{"formula": "AgLi2N", "sg": "P4/mmm, tetragonal", "xc": "DFT-PBEsol", "density [g/cm³]": 3.608, "mean distance to the nearest neighbour [Å]": 1.978, "lattice constant a [Å]": 3.915, "lattice constant c [Å]": 4.077, "mean distance from the Li site to its 2 nearest neighbours [Å]": 1.957}
{"formula": "GaAlSe3", "sg": "C2/m, monoclinic", "xc": "DFT-PBE", "volume [Å³/atom]": 23.1}
{"formula": "CuPt-ordered InGaAs2", "sg": "R3m", "case": "+3% biaxial strain in the (0001) plane", "xc": "r2SCAN+D3(BJ)", "volume [Å³/atom]": 26.4}
{"formula": "Al4P2AsSb", "sg": "Pmm2", "case": "-2% biaxial strain in the (010) plane", "xc": "DFT-PBEsol", "volume [Å³/atom]": 22.4}
{"formula": "Mg3Zn4O7", "sg": "Cm, monoclinic", "case": "Cm configuration, 48% heteroatomic pairs", "xc": "DFT (r2SCAN)", "formation energy [eV/atom]": -2.19}
{"formula": "Ir2PtCuAl4", "sg": "Pm, monoclinic", "case": "uniaxially strained by -2% along [100]", "xc": "DFT-PBE", "density of states within about 0.2 eV of the Fermi level [states/eV per atom]": 0.463, "energy relative to the unstrained cell [meV/atom]": 3.279, "uniaxial stress, positive in tension [GPa]": -3.788}
{"formula": "Cs2BrI", "sg": "P4/mmm, tetragonal", "xc": "RPBE", "formation energy [eV/atom]": -1.66}
{"formula": "YBa2NbO6", "sg": "P4/mmm, tetragonal", "xc": "DFT-PBEsol", "formation energy [eV/atom]": -3.09}
{"formula": "WSTe", "case": "sheet", "xc": "DFT-PBE", "lattice constant a [Å]": 3.373, "lattice constant b [Å]": 17.37, "mean distance to the nearest neighbour [Å]": 2.517, "height between the outermost atoms [Å]": 3.855}
{"formula": "Sn2S3Se", "case": "free-standing 2D crystal, fixed Mo2S3Se cell", "xc": "DFT-PBE", "density of states within about 0.2 eV of the Fermi level [states/eV per atom]": 0.220}
{"formula": "TiSi3C4", "sg": "R3m, rhombohedral", "xc": "DFT-PBEsol", "hole mass (harmonic mean over directions) [m_e]": 0.733, "shear modulus (Hill average) [GPa]": 86.21, "Young's modulus (Hill average) [GPa]": 226.8, "elastic constant C11 [GPa]": 413.0, "elastic constant C12 [GPa]": 113.4}
{"formula": "NbVSe2Te2", "sg": "P-6m2, hexagonal", "case": "under 3 GPa", "xc": "DFT-PBEsol", "density of states within about 0.2 eV of the Fermi level [states/eV per atom]": 1.123, "spin polarisation near the Fermi level [%]": -13.13, "largest spin moment on one atom [μB]": 0.463}
{"formula": "Y2ScInN4", "sg": "R3m", "xc": "PET-MAD-S 1.6+D3(BJ) (machine-learned potential)", "elastic constant C44 [GPa]": 95.87}
{"formula": "ZnIn2Se4 (zinc indium selenide)", "sg": "Ama2, orthorhombic", "xc": "PBE+D3", "mean electron effective mass [m_e]": 0.11}
{"formula": "Ti2C", "sg": "Fd-3m", "case": "+1.6% biaxial strain in the (110) plane", "xc": "DFT-PBE", "calculated band gap [eV]": 0.00}
{"formula": "In3Ga2Sb5", "sg": "Cm, monoclinic", "case": "uniaxially strained by +2.4% along [100]", "xc": "PET-MAD-S 1.6+D3(BJ) (machine-learned potential)", "energy relative to the unstrained cell [meV/atom]": 4.172, "uniaxial stress, positive in tension [GPa]": 1.757}
{"formula": "CsInSeTe", "sg": "Pmm2", "case": "on the lattice of CsBiSeTe", "xc": "PBE0", "calculated smallest direct gap [eV]": 1.582}
{"formula": "LuTaO4 (lutetium tantalate)", "sg": "Imm2, orthorhombic", "xc": "DFT-PBEsol", "remark": "doubtful", "hole mass (harmonic mean over directions) [m_e]": 1.250}
{"formula": "Cu3Sn", "sg": "P-6m2", "experiment": "Cu3Sn (orthorhombic Cu3Ti type, Pmmn): density = 8.9 g/cm³", "xc": "DFT (LDA)", "density [g/cm³]": 8.830, "mean distance to the nearest neighbour [Å]": 2.497, "lattice constant a [Å]": 2.969, "lattice constant c [Å]": 7.622, "mean distance from the Cu site to its 12 nearest neighbours [Å]": 2.744}
{"formula": "CoAl3", "sg": "Pm-3m", "case": "+3% uniaxial strain along [111], other dimensions held", "xc": "DFT-PBEsol", "lowest optical phonon at the zone centre (negative if imaginary) [cm⁻¹]": 100.7}
{"formula": "Hf3W5N8", "sg": "Pmm2, orthorhombic", "xc": "DFT (LDA)", "remark": "doubtful: it includes the strain energy of another functional's geometry", "formation energy [eV/atom]": -1.11}
{"formula": "CrTaO4 (chromium tantalate)", "sg": "Pmn21, orthorhombic", "case": "ferromagnetic (001) planes stacked antiferromagnetically", "xc": "PBE+U", "net magnetic moment [μB/atom]": 0.00}
{"formula": "MnAu2", "sg": "I4/mmm, tetragonal", "xc": "PET-OMat-S (machine-learned potential)", "lowest optical phonon at the zone centre (negative if imaginary) [cm⁻¹]": 101.2}
{"formula": "SrAs2O6", "sg": "P-31m, trigonal", "case": "under 2 GPa", "xc": "PBE0@PBE", "calculated smallest direct gap [eV]": 6.784}